Simulation summary

| crystal | space group | system | method | ionization potential [eV] |
|---|---|---|---|---|
| Be2SeS | P-4m2 | (112) surface | r²SCAN+rVV10 | 6.4 |
| BaMn$_{2}$O$_{4}$ (102) surface | P2$_{1}$/c | - | r²SCAN+rVV10 | 4.2 |
| ZnInGeAs$_{3}$ (010) surface | Cm | - | r²SCAN | 5.1 |
| MgWO$_{4}$ (010) surface | Cmmm | - | r²SCAN | 7.2 |
| orthorhombic CrVO$_{4}$ (112) surface | - | - | r²SCAN+U+rVV10 | 6.9 |
| FeIn(BO$_{3}$)$_{2}$ (10$\bar{1}$4) surface | R$\bar{3}$ | - | r²SCAN+U | 7.1 |
| AgZnGaSe$_{3}$ (310) surface | C222$_{1}$ | - | r²SCAN+rVV10 | 5.8 |
| AsSe$_{2}$ (31$\bar{2}$) surface | C2/m | - | r²SCAN+D4 | 5.3 |
| Lu12NbSb3O28 | C2/m | (30-1) surface | r²SCAN | 6.2 |
| orthorhombic YF$_{3}$ (011) surface | - | - | r²SCAN | 8.2 |
| Pt$_{3}$P$_{2}$S$_{8}$ (0001) surface | P$\bar{3}$m1 | - | r²SCAN | 6.5 |
| Cu2MoO4 | I41/amd | (001) surface | r²SCAN | 5.5 |
| Ni5O6 | C2/m | (10-1) surface | r²SCAN | 5.3 |
| ZnGa$_{4}$P$_{4}$S (11$\bar{2}$0) surface | R3m | - | r²SCAN | 5.6 |
| KV$_{3}$O$_{7}$ (001) surface | C2/m | - | r²SCAN | 4.1 |
| hexagonal YGaO3 | P63cm | (11-20) surface | r²SCAN | 6.1 |
| CaGa$_{2}$O$_{4}$ (110) surface | Pna2$_{1}$ | - | r²SCAN | 6.1 |
| Zr$_{3}$O$_{3}$N$_{2}$ (110) surface | Cmcm | - | r²SCAN+rVV10 | 5.6 |
| Al$_{27}$P$_{26}$N (110) surface | F$\bar{4}$3m | - | r²SCAN | 6.0 |
| Cu$_{2}$HgSnS$_{4}$ (001) surface | I$\bar{4}$2m | - | r²SCAN | 5.1 |
| Ba$_{2}$Sr$_{2}$As$_{2}$O (001) surface | I4/mmm | - | r²SCAN | 2.6 |
| Rb$_{2}$NiO$_{2}$ (110) surface | I4/mmm | - | r²SCAN | 4.2 |
| CaSnTeO$_{6}$ (0001) surface | P312 | - | r²SCAN+rVV10 | 5.6 |
| AgIn$_{2}$I$_{3}$ (101) surface | Pnma | - | r²SCAN+rVV10 | 5.1 |
| BaSnO$_{2}$ (001) surface | C2/c | - | r²SCAN | 3.0 |
| CuAl3As2Te2 | P-4m2 | (001) surface | r²SCAN | 5.6 |
| Ca$_{2}$ZnP$_{2}$ (130) surface | Cmc2$_{1}$ | - | r²SCAN | 3.6 |
| CdIn4As4Se | R3m | (11-20) surface | r²SCAN | 5.2 |
| CuHgInTe$_{3}$ (010) surface | Cm | - | r²SCAN+rVV10 | 4.9 |
| CdTiO$_{3}$ (010) surface | Pna2$_{1}$ | - | r²SCAN+rVV10 | 6.8 |
| Sr$_{3}$WO$_{6}$ (21$\bar{3}$4) surface | R$\bar{3}$ | - | r²SCAN | 3.9 |
| BaCu$_{2}$SnS$_{4}$ (0001) surface | P3$_{1}$21 | - | r²SCAN | 3.5 |